According to r2SCAN, an O atom (neighbours Ga at 1.88 Å (which has 4 O), Ga at 1.88 Å (4 O), Zn at 1.95 Å (4 O)) in amorphous Ga-Zn-O with Ga:Zn = 1:2 (defect-free, quenched sample 5) (remark: not checked against measurements; a learned potential made the glass) has an initial-state O 1s core-level shift (CLS) from the mean O binding energy in the defect-free film of 0.11 eV.